* SnCdSi2O7 [C2, #5]: HSE06 calculated smallest direct gap 4.955 eV, hole effective mass m_h* harmonically averaged over directions 1.610 m0, median optical transition energy 13.03 eV